First-principles data

With HSE06 on r2SCAN geometries, we obtain for an O atom (bonded to 3 In; 3.04 Å from the defect) at an O vacancy holding one H (charge -1; as H on metal; the missing O was bonded to 2 In and 1 Ga; nearest metals In at 1.8 Å, Ga at 2.1 Å, In at 2.4 Å, In at 3.5 Å and Ga at 3.5 Å) in amorphous InGaZnO4 generated with a cooling rate of 270 K/ps (remark: such values missed their lab check; a learned potential made the glass; it may ionize in a larger cell; metals trap two of the electrons, and in HSE06 such forms are almost never as stable as charge +1) a quadrupole coupling C_Q of ¹⁷O of 5.03 MHz.